When the reaction [C2H5S]* + MoCl5 → Cl* + [C2H5S]MoCl4 at a full inhibitor layer of ethanethiol (bound by EtSH → C2H5S* + ½ H2; 6.1 per nm²) on bare W(110) (1.48 nm² cell) is calculated with r²SCAN+rVV10, the net Bader charge of the reacting W atom at the TS is 0.38 e, the net Bader charge of the reacting S atom at the TS is -0.52 e, the net Bader charge of the reacting Mo atom at the TS is 1.60 e and the net Bader charge of the reacting Cl atom at the TS is -0.62 e.